Calculated properties

LaGa2SiGe in P3m1 was studied in r2SCAN+D3(BJ)+SOC (remark: doubtful: it includes the strain energy of another functional's geometry), where its enthalpy of mixing ΔH_mix from the P-3m1 end members LaGa2Ge2 and LaGa2Si2 equals -0.939 meV per atom.